{"compound": "Mg₅Rh₂", "space_group": "P6₃/mmc", "method": "r²SCAN", "maximum ρλ over the transport axes [×10⁻¹⁶ Ω m²]": 27.7}
{"compound": "LaY₂In₉", "space_group": "P4/mmm", "method": "r²SCAN", "maximum ρλ over the transport axes [×10⁻¹⁶ Ω m²]": 14.2}
{"compound": "Ti₄C₂BiSb", "space_group": "P6̄m2", "method": "r²SCAN", "maximum ρλ over the transport axes [×10⁻¹⁶ Ω m²]": 39.1}
{"compound": "SrRhAl₂", "space_group": "Cmcm", "method": "r²SCAN", "maximum ρλ over the transport axes [×10⁻¹⁶ Ω m²]": 37.8}
{"compound": "LaYScZn", "space_group": "P4mm", "method": "r²SCAN", "maximum ρλ over the transport axes [×10⁻¹⁶ Ω m²]": 292}
{"compound": "Au₃GaSn", "space_group": "P2₁/m", "method": "r²SCAN", "maximum ρλ over the transport axes [×10⁻¹⁶ Ω m²]": 17.7}
{"compound": "Sc6Bi5Te", "space_group": "C2/m", "method": "r2SCAN+rVV10", "maximum ρλ over the transport axes [×10⁻¹⁶ Ω m²]": 35.2}
{"compound": "Ta₄CuSi", "space_group": "I422", "method": "r²SCAN", "maximum ρλ over the transport axes [×10⁻¹⁶ Ω m²]": 25.6}
{"compound": "LaPd₃B", "space_group": "P4mm", "method": "r²SCAN", "maximum ρλ over the transport axes [×10⁻¹⁶ Ω m²]": 38.0}
{"compound": "YIr₄Ga₆", "space_group": "P6̄m2", "method": "r²SCAN", "maximum ρλ over the transport axes [×10⁻¹⁶ Ω m²]": 25.9}
{"compound": "Pd₆AgZn", "space_group": "P4/mmm", "method": "r²SCAN", "maximum ρλ over the transport axes [×10⁻¹⁶ Ω m²]": 7.53}
{"compound": "Fe₄Ni₃Pd", "space_group": "Pmma", "method": "r²SCAN", "maximum ρλ over the transport axes [×10⁻¹⁶ Ω m²]": 12.4, "spin polarization of the current [%]": 68}
{"compound": "Zr₂Co₃Ni₄", "space_group": "Fmmm", "method": "r²SCAN", "maximum ρλ over the transport axes [×10⁻¹⁶ Ω m²]": 17.4, "spin polarization of the current [%]": 12}
{"compound": "La3Ir2Si4", "space_group": "C2/m", "method": "r²SCAN", "maximum ρλ over the transport axes [×10⁻¹⁶ Ω m²]": 33.0}
{"compound": "ZnGaAl6", "space_group": "P4/mmm", "method": "r²SCAN", "maximum ρλ over the transport axes [×10⁻¹⁶ Ω m²]": 6.53}
{"compound": "BiTiS₃", "space_group": "Pnma", "method": "r2SCAN+rVV10", "maximum ρλ over the transport axes [×10⁻¹⁶ Ω m²]": 262, "spin polarization of the current [%]": 98}
{"compound": "Y₂Pd₃", "space_group": "Immm", "method": "r²SCAN", "maximum ρλ over the transport axes [×10⁻¹⁶ Ω m²]": 17.1}
{"compound": "LiCuAu₂", "space_group": "P4/mmm", "method": "r²SCAN", "maximum ρλ over the transport axes [×10⁻¹⁶ Ω m²]": 14.1}
{"compound": "LaRuSi", "space_group": "P4/nmm", "method": "r²SCAN", "maximum ρλ over the transport axes [×10⁻¹⁶ Ω m²]": 17.6}
{"compound": "Ni₆In₂N", "space_group": "P4/mmm", "method": "r²SCAN", "maximum ρλ over the transport axes [×10⁻¹⁶ Ω m²]": 26.6}
{"compound": "Sc₁₃Ga₂", "space_group": "P1̄", "method": "r²SCAN", "maximum ρλ over the transport axes [×10⁻¹⁶ Ω m²]": 60.2, "spin polarization of the current [%]": 13}
{"compound": "Hf₆NiAs₂", "space_group": "P6̄2m", "method": "r²SCAN", "maximum ρλ over the transport axes [×10⁻¹⁶ Ω m²]": 56.8}
{"compound": "CrB-type VB", "space_group": "Cmcm", "method": "r²SCAN", "maximum ρλ over the transport axes [×10⁻¹⁶ Ω m²]": 17.9}
{"compound": "V₂Ni₆Pd", "space_group": "C2/m", "method": "r²SCAN", "maximum ρλ over the transport axes [×10⁻¹⁶ Ω m²]": 18.7}
{"compound": "Ba₂PdAg", "space_group": "P4/mmm", "method": "r²SCAN", "maximum ρλ over the transport axes [×10⁻¹⁶ Ω m²]": 21.8}
{"compound": "MgCuAu4Zn2", "space_group": "R-3m", "method": "r²SCAN", "maximum ρλ over the transport axes [×10⁻¹⁶ Ω m²]": 12.7}
{"compound": "Ca₂FeNi₃P₄", "space_group": "P4̄m2", "method": "r²SCAN", "maximum ρλ over the transport axes [×10⁻¹⁶ Ω m²]": 107}
{"compound": "NiPd6Au2", "space_group": "C2/m", "method": "r²SCAN", "maximum ρλ over the transport axes [×10⁻¹⁶ Ω m²]": 16.3, "spin polarization of the current [%]": 48}
{"compound": "Zr4GeN2", "space_group": "Cmcm", "method": "r²SCAN", "maximum ρλ over the transport axes [×10⁻¹⁶ Ω m²]": 32.4}
{"compound": "Sc₂Mg₃Ag₂", "space_group": "C2/m", "method": "r²SCAN", "maximum ρλ over the transport axes [×10⁻¹⁶ Ω m²]": 16.1}
{"compound": "Eu₅In₂Sb₆", "space_group": "Pbam", "method": "r2SCAN+rVV10", "maximum ρλ over the transport axes [×10⁻¹⁶ Ω m²]": 389, "spin polarization of the current [%]": -10}
{"compound": "Y6TeSe5", "space_group": "C2/m", "method": "r2SCAN+rVV10", "maximum ρλ over the transport axes [×10⁻¹⁶ Ω m²]": 31.1}